crystal  symmetry  case  theory  Voronoi atomic spin population ρ [electrons]
diamond cubic silicon  #227  Al_Si–C_i, charge 0, spin 1/2, about C2v symmetry, nucleus: Si with 4 Si at 2.35 to 2.36 Å, 8.95 Å from the atom with the most spin, mean of 4 alike  HSE06  0.003